Pb2Se3S (space group R-3m) by DFT-r2SCAN => volume per atom 28.9 Å³/atom
BiInTe2 (space group R3m, no. 160) by DFT-r2SCAN => volume per atom 35.5 Å³/atom
ordered Mo0.75W0.25Ge2 (space group Immm, no. 71) by DFT-r2SCAN => volume per atom 15.0 Å³/atom
ZnCdMg2O4 (space group I-42m, no. 121), under biaxial strain of +0.8% in the (001) plane by rev-vdW-DF2 => volume per atom 13.1 Å³/atom